Crystal & Space group & System & Theory & Remark & Result \\
\hline
Ba3PbTi2Nb2O12 & I4mm & - & r²SCAN & - & density of states N(E) averaged over approximately E$_{F}$ ± 0.4 eV 0.231 states/eV per atom; formation energy referenced to the P4/mmm phases of Pb$_{2}$TiNbO$_{6}$ and Ba$_{2}$TiNbO$_{6}$ -4.001 meV/atom \\
titanium ditelluride & #186 & - & rVV10 & doubtful & density of states N(E) averaged over approximately E$_{F}$ ± 0.4 eV 0.548 states/eV per atom \\
Pd$_{8}$Co & #139 & neutral boron at an interstitial site, 27-atom supercell & PBEsol & - & density of states N(E) averaged over approximately E$_{F}$ ± 0.4 eV 1.271 states/eV per atom; largest local spin magnetic moment μ$_{spin}$ 2.172 μB \\
InPt$_{5}$Ge & #123 & neutral indium monovacancy, 28-atom supercell & PBEsol & - & density of states N(E) averaged over approximately E$_{F}$ ± 0.4 eV 0.685 states/eV per atom \\
Ni$_{6}$CoGe$_{4}$ & #156 & - & HSE06 & - & density of states N(E) averaged over approximately E$_{F}$ ± 0.4 eV 0.359 states/eV per atom \\
Ga$_{2}$In$_{3}$Mg$_{4}$ & #12 & neutral magnesium on the indium site (next to 4 In and 8 Mg), 36-atom supercell & PBEsol & - & density of states N(E) averaged over approximately E$_{F}$ ± 0.4 eV 0.374 states/eV per atom \\
L12 SnPt$_{3}$ & #221 & tin-site lithium, 1/8 substitution & PBEsol & - & density of states N(E) averaged over approximately E$_{F}$ ± 0.4 eV 0.444 states/eV per atom \\
delta-Al$_{3}$Pd$_{2}$ & - & aluminum-site germanium (11-fold site), 1/27 substitution & r²SCAN+SOC & - & density of states N(E) averaged over approximately E$_{F}$ ± 0.4 eV 0.223 states/eV per atom \\
RuNb$_{2}$ & #139 & neutral nitrogen at an interstitial site, 27-atom supercell & HSE06 & - & density of states N(E) averaged over approximately E$_{F}$ ± 0.4 eV 0.618 states/eV per atom \\
inverse Heusler Mn2CoGa & F-43m & Fe substituting for Mn (next to 4 Co and 4 Mn), 1 in 16 & PBEsol & doubtful & density of states N(E) averaged over approximately E$_{F}$ ± 0.4 eV 0.621 states/eV per atom; spin polarization P close to the Fermi level 39.96 %; net μ$_{spin}$ per cell 17.05 μB; largest local spin magnetic moment μ$_{spin}$ 2.569 μB \\
SnTi$_{3}$ & #139 & titanium-site niobium (site 1 of 2), 1/27 substitution & HSE06 & - & density of states N(E) averaged over approximately E$_{F}$ ± 0.4 eV 0.750 states/eV per atom \\
Pd$_{6}$SrSb$_{4}$ & #187 & - & LAK & - & density of states N(E) averaged over approximately E$_{F}$ ± 0.4 eV 0.426 states/eV per atom \\